Computed values

zinc blende SiC, Zn-on-Si substitution (ZnSi), ground-state configuration in each charge state / HSE06 (remark: not checked against measurements) / Ω_rel at q = 0: 5.2 Å3 / rate of change of formation energy with (001) in-plane biaxial tensile strain at charge 0: -99 meV/% / rate of change of the formation energy with uniaxial-stress tensile strain along [110], q = 0, lowest value over orientations: -77 meV/% / highest slope of formation energy vs. tensile strain among defect orientations, uniaxial stress along [110], charge 0: -28 meV/%
beta-Ga2O3 (C2/m), Zn on Ga's site, in its lowest form at each charge / HSE06 (remark: not checked against measurements) / V_rel (q = -1, EF = VBM): 4.2 Å3 / relaxation volume at charge -1, Fermi level at the bottom of the conduction band: -3.2 Å3 / strain derivative of the defect formation energy, dE_f/dε, for biaxial tension in the (001) plane, q = -1, EF at the VBM: -73 meV/% / slope of defect formation energy vs. tensile strain, uniaxial stress along [100], charge -1, Fermi level at the valence band edge: -17 meV/%
FeSi-type CoSi, In-on-Co substitution (InCo) / RPBE (remark: not checked against measurements) / defect relaxation volume: 15.0 Å3 / formation energy sensitivity to equibiaxial tensile strain in the (001) plane, ∂E_form/∂ε: -235 meV/% / dE_f/dε (uniaxial stress ∥ [100], tensile ε > 0): -84 meV/%
CsCl-type RuAl, Pd-on-Al substitution (PdAl) / PBEsol (remark: not checked against measurements) / defect relaxation volume: 2.4 Å3 / formation energy sensitivity to equibiaxial tensile strain in the (001) plane, ∂E_form/∂ε: -34 meV/% / dE_f/dε (uniaxial stress ∥ [100], tensile ε > 0): -12 meV/%
wurtzite GaN (P63mc), B on Ga's site next to B on Ga's site, in its lowest form at each charge / r2SCAN (remark: not checked against measurements) / V_rel (q = +1, EF = VBM): -18.8 Å3 / relaxation volume at charge +1, Fermi level at the bottom of the conduction band: -13.1 Å3 / strain derivative of the defect formation energy, dE_f/dε, for biaxial tension in the (001) plane, q = +1, EF at the VBM: 269 meV/% / rate of change of the formation energy with uniaxial-stress tensile strain along [100], q = +1, Fermi energy at the valence band edge, lowest value over orientations: 31 meV/% / upper limit over orientations of the formation energy vs. tensile strain slope, uniaxial stress along [100], charge +1, Fermi energy at the valence band edge: 160 meV/%
c-In2O3, Pt-on-In substitution (PtIn), ground-state configuration in each charge state / r2SCAN (remark: not checked against measurements) / V_rel (q = +1, EF = VBM): -5.0 Å3 / relaxation volume at charge +1, Fermi level at the bottom of the conduction band: 0.4 Å3 / strain derivative of the defect formation energy, dE_f/dε, for biaxial tension in the (001) plane, q = +1, EF at the VBM: 53 meV/% / rate of change of the formation energy with uniaxial-stress tensile strain along [110], q = +1, Fermi energy at the valence band edge, lowest value over orientations: 17 meV/% / upper limit over orientations of the formation energy vs. tensile strain slope, uniaxial stress along [110], charge +1, Fermi energy at the valence band edge: 18 meV/%
Ag (Fm-3m), Au-vacancy complex (VAg–AuAg), in the energetically most favorable arrangement on its migration route / r2SCAN (remark: a rival form or path lies close; the same calculation in PBEsol missed its lab check) / defect relaxation volume: -5.7 Å3
fcc Ir (Fm-3m), substitutional Fe dopant (FeIr) / RPBE (remark: the same calculation in PBEsol missed its lab check) / defect relaxation volume: -1.9 Å3 / formation energy sensitivity to equibiaxial tensile strain in the (111) plane, ∂E_form/∂ε: 60 meV/% / dE_f/dε (uniaxial stress ∥ [100], tensile ε > 0): 18 meV/%
As1 Ga1 (F-43m), substitutional Sc on the Ga site at the (111) extrinsic stacking fault, defect charge of 0 / r²SCAN (VASP) / ΔV_rel at a site remote from the fault plane: 12.0 Å3
Ga1 In1 O4 Zn1 (P2/m), Nb-on-Ga substitution (NbGa), chemically ordered cations, lowest-energy relaxed structure in each charge state / HSE06 (remark: not checked against measurements) / V_rel (q = +2, EF = VBM): 12.4 Å3 / relaxation volume at charge +2, Fermi level at the bottom of the conduction band: 19.8 Å3 / strain derivative of the defect formation energy, dE_f/dε, for biaxial tension in the (001) plane, q = +2, EF at the VBM: 102 meV/% / slope of defect formation energy vs. tensile strain, uniaxial stress along [100], charge +2, Fermi level at the valence band edge: 17 meV/%
α-Ti (P63/mmc), interstitial N, in the lowest form on its migration path / RPBE (remark: the same calculation in PBEsol missed its lab check) / defect relaxation volume: 4.3 Å3
Hf1 O4 Zr1 (Pc), Cu-on-Hf substitution (CuHf), ordered phase of the alloy, minimum-energy defect configuration at each q / HSE06 (remark: not checked against measurements) / V_rel (q = -3, EF = VBM): 8.5 Å3 / relaxation volume at charge -3, Fermi level at the bottom of the conduction band: 3.3 Å3 / strain derivative of the defect formation energy, dE_f/dε, for biaxial tension in the (001) plane, q = -3, EF at the VBM: -97 meV/% / slope of defect formation energy vs. tensile strain, uniaxial stress along [100], charge -3, Fermi level at the valence band edge: 21 meV/%